Computed values

- amorphous InGaZnO$_4$ with a low mass density of 5.53 g cm⁻³, O atom (bonded to 3 In and 1 Zn; 2.65 Å from the defect) at interstitial H (charge -1; as H on metal; nearest metals In at 2.0 Å, In at 2.0 Å, Zn at 2.4 Å, Zn at 2.9 Å and In at 3.1 Å): r²SCAN (remark: not checked against measurements; a learned potential made the glass; usually not the lowest form at this charge; without the cell's charged background, about 0.2 eV higher per unit of positive charge; with the core hole its sign may differ) initial-state O 1s binding-energy shift (relative to its element's mean in the defect-free film) 0.16 eV, initial-state O 1s binding-energy shift (relative to the same atom without the defect) -0.24 eV